CuGa4MnSe8 (R3m, no. 160), +4.5% biaxial (0001) strain at constant perpendicular cell length | DFT (PBEsol) | average nearest-neighbor distance 2.521 angstrom | minimum distance from Se to its nearest neighbors 2.419 angstrom | distance from selenium to the furthest atom in its first coordination sphere 2.716 angstrom
La2Au6Tl (P-3m1, no. 164), lattice fixed to that of La2Au6Al | HISS | calculated band-gap energy 0.0 eV